{"compound": "cubic Br3CaCs", "system": "[001] axis strained uniaxially by +1%", "method": "CHGNet 0.3.0 (machine-learned potential)", "volume [Å³ per atom]": 38.8}
{"compound": "cubic AgW3", "space_group": "No. 221", "method": "SevenNet-l3i5 (machine-learned potential)", "volume [Å³ per atom]": 16.5}